First-principles data

Q: What does rSCAN give for Ga2Al3As2SbP2 in Cm (remark: doubtful: it includes the strain energy of another functional's geometry)?
A: The mixing energy relative to Ga2Al3As2Sb3 and Ga2Al3As2P3 in the Cm structure is 23.20 meV atom⁻¹.